[ωB97M-V//ωB97X-D3(BJ)] gas-phase oxidative addition of H2S at Rh(C2H4)(acac) to form RhH(C2H4)(acac)(SH), acac: acetylacetonate (remark: this method missed its lab check on activation energies): ΔH‡(298 K) relative to separated reactants on the singlet surface = -91.5 kJ mol⁻¹
[r2SCAN-D4//ωB97X-D3(BJ) (ωB97X-V for some structures)] gas-phase reaction Ru(cymene) + C6H5OH → RuH(OC6H5)(cymene), second reactant: a molecular model of a phenolic hydroxyl; surface modeled: an oxidised carbon mask, or a resist; cymene: p-cymene (remark: not checked against measurements; another of the model's groups binds in the highest saddle, which may lie too low): transition-state enthalpy relative to the separated reactants at 298 K for the triplet pathway = -44.2 kJ mol⁻¹
[ωB97M-V//ωB97X-D3(BJ)] homogeneous gas reaction Ta(CH3)3Cl2 + Cl → Ta(CH2)(CH3)2Cl2 + HCl (abstraction by Cl) (remark: this method missed its lab check on activation energies): enthalpy of the doublet transition state relative to the separated reactants at 298 K = -17.8 kJ mol⁻¹
[r2SCAN-D4//ωB97X-D3(BJ)] the gas-phase ligand exchange BBr3 + SiH(CH3)3 → BHBr2 + SiBr(CH3)3 (remark: not checked against measurements): ΔH‡(298 K) relative to separated reactants on the singlet surface = 40.3 kJ mol⁻¹
[r2SCAN-D4//ωB97X-D3(BJ)] NbBr5 + SiHCl3 → Nb(SiCl3)Br4 + HBr (silylation, gas phase) (remark: not checked against measurements): ΔH‡(298 K) relative to separated reactants on the singlet surface = 116.6 kJ mol⁻¹
[CCSD(T)//ωB97X-D3(BJ)] the gas-phase protolysis MoO(OH)3Cl + H2O → MoO(OH)4 + HCl (remark: the same calculation in ωB97M-V missed its lab check on activation energies; the saddle lies below the separated products; its basis overbinds saddles with such heavy atoms, so the barrier is probably too low): ΔH‡(298 K) relative to separated reactants on the singlet surface = 8.8 kJ mol⁻¹
[ωB97M-V//ωB97X-D3(BJ)] formation of Sb(N(CH3)2)2(SiH3) and HN(CH3)2 from Sb(N(CH3)2)3 and SiH4 in the gas phase (remark: not checked against measurements): ΔH‡(298 K) relative to separated reactants on the singlet surface = 120.7 kJ mol⁻¹